bare hexagonal La2O3(0001), reaction La* + 3 HCl(g) + 2 NH3(g) → La vacancy holding 3 H + LaCl3(NH3)2(g) at a top La atom (originally bonded to 6 O), 1.20 nm² cell; HSE06-D3(BJ)//r2SCAN+rVV10 (remark: not checked against measurements); overall reaction energy, normalized per atom removed -3.27 eV
a-In-Ga-Zn-O (In:Ga:Zn = 1:3:6) containing an O_i defect, mean of the values at the individual sites; HSE06 (relaxed in HSE06) + transition-state theory with r2SCAN prefactors (remark: a learned potential made the glass; not checked against measurements; it may sooner change its charge at some sites; a lower hop is often missed); log10 of the lowest-barrier jump rate of the surplus oxide ion, s⁻¹, charge state -2, T = 100 °C 2.2; log10 of the lowest-barrier jump rate of the surplus oxide ion, s⁻¹, charge state -2, T = 250 °C 5.3; log10 of the lowest-barrier jump rate of the surplus oxide ion, s⁻¹, charge state -2, T = 400 °C 6.9
monoclinic ZrO2 (space group P21/c), Ag on Zr's site, net spin 0 μB at charge +1 and 1 μB at charge 0; HISS (remark: the same atoms are lower as another defect; the spin is unsure; one charge is never the lowest (negative U); the carrier changes its orbital on the way; one vibration describes it poorly; the host also self-traps holes; such barriers missed their lab check, and real ones can be far lower); classical thermal barrier for hole capture from the 1D configuration-coordinate model, starting charge state 0 0.35 eV
amorphous InGaZnO₄ surface carrying 6.9 × 10¹⁴ OH/cm², band of the bend of OH bonded to Ga and Hf (the higher in wavenumber of 2 such; one mode per cell) at the reacting site after the step O-HfCl3* + H2O → O-HfCl2(OH)* + HCl (earlier: HfCl4 binds at O-H and loses Cl as HCl), simulation cell of 1.2 nm²; rev-vdW-DF2 (remark: not checked against measurements; one small patch, and a learned potential made the glass; other bonds also changed, which the equation doesn't show; the product may have lower forms); I_IR per cell (E ⊥ surface) 36 km/mol